Computed values

Calculations on Ag3Pd2Ni3 [C2, #5] with r²SCAN (remark: doubtful: it includes the strain energy of another functional's geometry) yield an energy of mixing from Pd5Ag3 and Ni5Ag3 in the Fmmm structure of 16.49 meV/atom.